[RPBE] B4Cr4Ga (space group Pmmm, orthorhombic), (001) facet: RPBE ΔE_ads(*H) = -0.45 eV, RPBE ΔE_ads(*S) = -2.73 eV, DFT-RPBE ΔΔE_ads(H − S) = 2.27 eV
[RPBE] RhPdCu2ZnAl3 (space group R3m): RPBE ΔE_ads(*H) = -0.14 eV
[RPBE] Co2Ni3P3 (space group I4/mmm, tetragonal), (001) facet: RPBE ΔE_ads(*H) = -0.46 eV, RPBE ΔE_ads(*S) = -0.40 eV, DFT-RPBE ΔΔE_ads(H − S) = -0.06 eV
[RPBE] LiNi2ScO4 (space group Cmmm), (021) surface: RPBE ΔE_ads(*H) = -0.01 eV